Cu2ZnSiSe4 (Pc): theory against experiment

Band gap. Calculations give 2.05 eV with HSE06, 1.94 eV with HSE06 with spin-orbit coupling, 1.25 eV with r²SCAN+rVV10 and 1.22 eV with r2SCAN. Measurements give 2.22 eV (wurtz-kesterite, direct).